{"compound": "WTa4C2N3", "space_group": "P3m1, No. 156", "system": "point defect V_{W} (q = 0), 40-atom host supercell, chemical potentials taken from the elemental phases", "method": "r²SCAN", "energy of formation [eV]": 5.22}
{"compound": "Cu3NiPd4", "space_group": "P4/mmm, No. 123", "system": "point defect V_{Cu} (q = 0) (site 3 of 3), 32-atom host supercell, chemical potentials taken from the elemental phases", "method": "r²SCAN+rVV10", "energy of formation [eV]": 1.32}
{"compound": "Ni12PtFe2Mn", "space_group": "I4/mmm, No. 139", "system": "point defect N_{i} (q = 0), 32-atom host supercell, chemical potentials taken from the elemental phases", "method": "r²SCAN", "energy of formation [eV]": 0.96}
{"compound": "LaMg2Si2", "space_group": "P4/mmm, No. 123", "system": "point defect Si_{Mg} (q = 0), 40-atom host supercell, chemical potentials taken from the elemental phases", "method": "HSE", "remark": "doubtful: it includes the strain energy of another functional's geometry", "energy of formation [eV]": 1.28}